With N12, we obtain for CuRhMo3Ti3 (R3, No. 146) a ΔE_f of -0.16 eV atom⁻¹.
With PET-OMat-S (machine-learned potential), we obtain for Mo3Nb5 (P4/mmm, No. 123) a ΔE_f of -0.08 eV atom⁻¹.